Computed values

rhombohedral GeSb$_{2}$Se$_{4}$ (R3m), freestanding sheet, 1 layer thick by optB86b-vdW -> cleavage energy 0.4 J/m²
monoclinic PtSSe (P2$_{1}$/m), freestanding sheet, 1 layer thick by optB88-vdW -> cleavage energy 0.4 J/m²
monoclinic HfSSe (C2/m), freestanding sheet, 1 layer thick by r2SCAN+D3(BJ) -> cleavage energy 0.3 J/m²
Bi2Te3-type In2Te3 (R-3m), sheet, 1 layer by PBE+D3(BJ) -> cleavage energy 0.5 J/m²